Calculated properties

Cs2KVI6 [Fm-3m, No. 225] by PBEsol+SOC => largest spin moment on one atom 1.961 μB, largest orbital moment on one atom, in size 0.124 μB